Computed values

monoclinic hafnium trisulphide (HfS3) (P2_1/m) by optB86b-vdW (remark: doubtful: it includes the strain energy of another functional's geometry) -> energy of formation -1.41 eV/atom
monoclinic TaVH (Cm) by SevenNet-l3i5 (machine-learned potential) -> energy of formation -0.07 eV/atom
tetragonal YTiSi (P4/nmm) by BLYP (remark: doubtful: it includes the strain energy of another functional's geometry) -> energy of formation -0.59 eV/atom
monoclinic InGa2Al2Sb2As3 (Cm) by AM05 (remark: doubtful: it includes the strain energy of another functional's geometry) -> energy of formation -0.21 eV/atom